Calculated properties

When the GaAs(110)-supported Sb_5 cluster (bare support) (unreacted with the surface) is calculated with rev-vdW-DF2 (remark: the same calculation in r2SCAN+rVV10 missed its lab check; the flat form isn't level), the ΔE(upright or heaped − flat-lying) is -0.19 eV.

When Nb_5/c-TaN(100) (clean surface, distorted cubic substrate) (unreacted with the surface) is calculated with DFT-PBEsol (remark: the same calculation in r2SCAN+rVV10 missed its lab check; rests on an intact structure that is metastable against reacting with the surface; a soft, vacancy-free slab, unlike the real crystal), the ΔE(upright or heaped − flat-lying) is 0.43 eV.

We ran DFT-PBEsol on a 2-atom Bi cluster on monolayer MoTe2 (unreacted with the surface) (remark: the same calculation in r2SCAN+rVV10 missed its lab check) and found that its ΔE(upright or heaped − flat-lying) is 0.10 eV.

When a 5-atom Re nanocluster on a bare rutile TiO$_{2}$(110) support (unreacted with the surface) is calculated with DFT-PBEsol (remark: the same calculation in r2SCAN+rVV10 missed its lab check; depends on the slab's thickness), the ΔE(upright or heaped − flat-lying) is -1.94 eV.

When Nb_2 cluster on monolayer WS$_{2}$ (unreacted with the surface) is calculated with DFT-PBEsol (remark: the same calculation in r2SCAN+rVV10 missed its lab check), the ΔE(upright or heaped − flat-lying) is 1.42 eV.

We ran rev-vdW-DF2 on In_3 cluster on monolayer MoSe$_{2}$ (unreacted with the surface) (remark: the same calculation in r2SCAN+rVV10 missed its lab check) and found that its ΔE(upright or heaped − flat-lying) is 0.42 eV.

We ran DFT-PBEsol on supported Re_4 cluster on bare β-phase Mo$_{2}$N(001) (unreacted with the surface) (remark: the same calculation in r2SCAN+rVV10 missed its lab check; rests on an intact structure that is metastable against reacting with the surface) and found that its ΔE(upright or heaped − flat-lying) is 0.83 eV.

We ran DFT-PBEsol on Nb_3/β-Si$_{3}$N$_{4}$(10-10) with surface NH$_{2}$ and NH densities of 4.5 and 4.5 nm⁻², respectively (unreacted with the surface) (remark: the same calculation in r2SCAN+rVV10 missed its lab check; may include a change of the surface itself; rests on an intact structure that is metastable against reacting with the surface; the flat form isn't level) and found that its ΔE(upright or heaped − flat-lying) is 0.59 eV.

We ran r2SCAN+rVV10 on Sn_4 supported on Si(100)(2×1)-H, two H per dimer (one on each dimer atom) (unreacted with the surface) (remark: this method missed its lab check; rests on an intact structure that is metastable against reacting with the surface) and found that its ΔE(upright or heaped − flat-lying) is -0.11 eV.

We ran r2SCAN+rVV10 on a 6-atom Bi cluster on bare TaC(100) (unreacted with the surface) (remark: this method missed its lab check) and found that its ΔE(upright or heaped − flat-lying) is -0.08 eV.

When Co_3 cluster on α-cristobalite SiO$_{2}$(101) with 4.9 single silanols per nm² (unreacted with the surface) is calculated with r2SCAN+rVV10 (remark: this method missed its lab check; may include a change of the surface itself; rests on an intact structure that is metastable against reacting with the surface), the ΔE(upright or heaped − flat-lying) is -0.09 eV.

When a 4-atom Sn cluster on monolayer 1T-HfS2 (unreacted with the surface) is calculated with HSE06+D3(BJ)//r2SCAN+rVV10 (remark: the same calculation in r2SCAN+rVV10 missed its lab check; the program warned about an electronic state), the ΔE(upright or heaped − flat-lying) is 1.15 eV.